First-principles data

| Crystal | System | Theory | Remark | Result |
|---|---|---|---|---|
| the reaction cyclo[CH(CH2CH3)CH2CH2CH2CH2CH2]* → cyclo[C(CH2CH3)CH2CH2CH2CH2CH2]* + H* on Mo(321) | - | r2SCAN+rVV10//rev-vdW-DF2 | not checked against measurements | surface reaction energy ΔE, each adsorbate in its own cell -0.60 eV |
| (101) face of α-cristobalite (SiO2) bearing 4.9 single silanols (≡Si–OH) per square nanometre | reaction O-SiI3* + H → O-SiI2* + HI (ligand's removal by a hydrogen atom; following O-H* + SiI4 → O-SiI3* + HI; the grafted Si is bonded to one O of the surface), 1.63 nm² surface cell | rev-vdW-DF2//r2SCAN+rVV10 | not checked against measurements | reaction energy with reactants and products at infinite separation -0.28 eV; reaction energy from isolated reactants to adsorbed products (before desorption) -0.64 eV; gaseous product desorption energy 0.36 eV |
| conversion of adsorbed CH2 and adsorbed oxygen into adsorbed CH and adsorbed OH on Co(0001) | - | r2SCAN+rVV10//rev-vdW-DF2 | not checked against measurements | surface reaction energy ΔE, each adsorbate in its own cell -0.11 eV |
| conversion of adsorbed N(CH3)2 and adsorbed oxygen into adsorbed CH3NCH2 and adsorbed OH on Cu(111) | - | optB88-vdW//rev-vdW-DF2 | not checked against measurements | surface reaction energy ΔE, each adsorbate in its own cell -0.39 eV |
| the reaction Ta(NH2)F4* → Ta(HF)(NH)F3* on N-terminated ε-TaN(10-11) | - | rev-vdW-DF2 | this method puts whole depositions too far uphill | surface reaction energy ΔE, each adsorbate in its own cell 0.78 eV |
| H-passivated Si(100)-2×1 with each dimer atom bonded to one H | reaction Mo(PhEt)2 → Mo(PhEt)* + PhEt (with further changes of bonds; Mo(PhEt)2 = bis(ethylbenzene)molybdenum), 1.18 nm² surface unit cell | HSE06-D3(BJ)//r2SCAN+rVV10 | not checked against measurements; a structure isn't fully relaxed; other bonds change too | reaction energy between isolated reactants and isolated products -0.53 eV |
| hydroxylated monoclinic ZrO2(-111), with 4.5 bridging OH per nm² | etch step HCl(g) → Cl (on 1 Zr) + H (on 1 O) (HCl splitting its H-Cl bond, starting over Zr and O), 1.33 nm² supercell | r2SCAN+rVV10 | not checked against measurements | reaction energy from separated reactants to product -1.58 eV |
| bare W(110) | reaction Ru(EtCp)2 → Ru(EtCp)* + EtCp* (Ru(EtCp)2 = bis(ethylcyclopentadienyl)ruthenium) at a full inhibitor layer of pyridine (bound by pyridine → C5H4N* + ½ H2; 4.7 per nm²), less one molecule per cell,, 1.48 nm² cell | r2SCAN+rVV10 | not checked against measurements; a product has no bond to the surface, and might desorb; the inhibitors move aside, over an unknown barrier | ΔEr for forming the adsorbed products from the non-interacting reactants -0.70 eV |
| amorphous HfO2 with 6.7 OH per nm² | reaction O-H* + Ru(EtCp)2 → O-Ru(EtCp)* + EtCpH (Ru(EtCp)2 = bis(ethylcyclopentadienyl)ruthenium) at a full inhibitor layer of acetylacetone (enol) (bound by Hacac + OH* → C5H7O2* + H2O; 3.3 per nm²), less one molecule per cell,, 1.19 nm² cell | r2SCAN+rVV10 | not checked against measurements; one patch of a glass that a learned potential made; the separated products may be too high | reaction energy between isolated reactants and isolated products 1.21 eV |
| SiCl2F2(ads) → SiClF2(ads) + Cl(ads) on Ni-terminated δ-Ni2Si(100) (axes b < a < c) | - | rev-vdW-DF2 | not checked against measurements | surface reaction energy ΔE, each adsorbate in its own cell -1.13 eV |
| dissociation of adsorbed CH3CH2CH2CH2 into adsorbed CH3CH2CH2CH and H on the Al/Ir-terminated IrAl(110) surface | - | optB88-vdW//rev-vdW-DF2 | not checked against measurements | surface reaction energy ΔE, each adsorbate in its own cell 0.06 eV |
| surface decomposition of CH2OH* to HCHO* + H* on the Si termination of tetragonal-phase MoSi2(112) | - | r2SCAN+rVV10//rev-vdW-DF2 | not checked against measurements | surface reaction energy ΔE, each adsorbate in its own cell -0.70 eV |
| the reaction CCH2CHC* + O* → CCHCHC* + OH* on Ir(211) | - | r2SCAN+rVV10//rev-vdW-DF2 | not checked against measurements | surface reaction energy ΔE, each adsorbate in its own cell -0.04 eV |
| *CH3CH(CH3)N → *CH3C(CH3)N + *H on CoSi2(111) (Si-terminated) | - | r2SCAN+rVV10//rev-vdW-DF2 | not checked against measurements | surface reaction energy ΔE, each adsorbate in its own cell -0.72 eV |
| OH-terminated amorphous TiO2 (4.1 OH nm⁻²) | reaction O-H* + Ti(NMe2)4 → O-Ti(NMe2)3* + HNMe2 (Ti(NMe2)4 = tetrakis(dimethylamido)titanium) at a full inhibitor layer of acetic acid (bound by AcOH + OH* → C2H3O2* + H2O; 4.1 per nm²), less one molecule per cell,, 1.46 nm² surface unit cell | rev-vdW-DF2//r2SCAN+rVV10 | not checked against measurements; one patch of a glass that a learned potential made | ΔEr for forming the adsorbed products from the non-interacting reactants -2.03 eV; reaction energy between isolated reactants and isolated products -1.55 eV |
| CH3NH2(ads) → CH3(ads) + NH2(ads) on Ru(10-15) | - | optB88-vdW//rev-vdW-DF2 | not checked against measurements | surface reaction energy ΔE, each adsorbate in its own cell -0.90 eV |